Calculated properties

Compound  Symmetry  System  Functional  Remark  Result
MgHgSi2P4  I-4  (110) surface  band alignment in G0W0 (on r2SCAN's bands)  from the mean of two faces 0.4 eV apart  G0W0 ionization potential 6.31 eV; G0W0 electron affinity of the most stable surface 4.00 eV
Er2Ir2In  P4/mbm  -  DFT-r2SCAN  4f moments left out  magnetic moment per atom 0.00 μB/atom
Ga2CaP2  P63/mmc  (11-20) facet, slab: large  the study of adsorption in HSE06+D4 (starting from r2SCAN+rVV10's structures)  at this coverage  H adsorption energy (HSE06+D4) -0.30 eV
Hf3GeN2  P63/mmc  (10-10) facet  DFT-r2SCAN  -  surface energy per unit area 1.69 J m⁻²
HoPd5Si  P4/mmm  -  DFT-r2SCAN  -  volume per atom 16.2 Å³/atom
Rh3Se8  R-3  -  DFT-r2SCAN  -  magnetic moment per atom 0.00 μB/atom
CuInSnS3  Cmc21  -  HSE06+D3  -  calculated electronic band gap 1.43 eV
Ta5P6  P63/mcm  (11-23) surface  DFT-r2SCAN  -  surface energy per unit area 1.14 J m⁻²
SnSrO2  Pmmn  -  rev-vdW-DF2  -  formation energy -2.15 eV/atom
ordered Hg0.5Cd0.5Se  P-4m2  -  r2SCAN+rVV10  -  volume per atom 28.7 Å³/atom
SnCa3Te4  R-3m  -  r2SCANh  -  calculated smallest direct gap 2.12 eV; calculated energy gap including spin-orbit interaction 1.88 eV; D_calc 4.76 g/cm^3; energy above the lowest-energy combination of other phases 25 meV/atom
Zn(C4H6N2)(HPO3)  P21/c  -  DFT-HSE06  -  calculated smallest direct gap 5.71 eV
Sb3Te2  R-3m  -  r2SCAN+rVV10  -  magnetic moment per atom 0.00 μB/atom
KGd(CO3)2  C2/c  (001) surface  DFT-r2SCAN  -  surface energy per unit area 0.41 J m⁻²
Nb3CaO6  Immm  -  DFT-r2SCAN  -  D_calc 5.65 g/cm^3; energy above the lowest-energy combination of other phases 12 meV/atom; E_coh per atom 6.71 eV/atom
Y7In3N2  I4/mmm  -  r2SCAN+rVV10  -  modulus of elasticity in shear 48 GPa; E 120 GPa
SnZn7Sr16P16  P1  -  HSEsol  -  calculated electronic band gap 0.87 eV
ZnMg8N6  C222  (111) facet  DFT-r2SCAN  perhaps lowered by a distortion  surface energy per unit area 0.93 J m⁻²
zircon-type DyAsO4  -  -  DFT-r2SCAN  -  modulus of elasticity in shear 62 GPa; E 162 GPa
ordered Zr0.25Ti0.75As  P3m1  -  DFT-r2SCAN  -  modulus of elasticity in shear 77 GPa; E 191 GPa
MgAg2SiS4  Pc  -  DFT-r2SCAN  -  modulus of elasticity in shear 17 GPa; E 47 GPa
MgAg2SiSe4  I-42m  -  DFT-HSE06  -  calculated electronic band gap 1.83 eV
PrPd3S4  Pm-3n  (111) surface  RPBE  -  surface energy per unit area 0.57 J m⁻²
YCsSe2  R-3m  As_Se  the study of a defect (r2SCAN+rVV10, against HSE06's band edges)  -  classical capture barrier 0.74 eV; photon energy at the acceptor emission maximum 1.17 eV; formation energy of the defect with the Fermi level at mid-gap, under growth conditions that favour it 1.03 eV